Calculated properties

Ag3SCl [R3]; r2SCAN (remark: without LO-TO splitting); highest zone-center phonon frequency 275 cm⁻¹